{"formula": "Al3Li", "sg": "Pm-3m", "case": "Al-Li divacancy", "xc": "r2SCAN meta-GGA", "remark": "this method missed its lab check on diffusion in compounds; its lowest form is 2 × Li vacancy plus Li on Al's site", "saddle-point energy relative to the unreconstructed defect [eV]": 0.55}